Simulation summary

RhPtNi2 (P4mm), (110) surface, 7.5 Å film
functional: vdW-DF2
magnetization M: 0.5 Bohr magnetons per atom

Mo2VSnS8 (Imm2)
functional: HSEsol
magnetization M: 0.1 Bohr magnetons per atom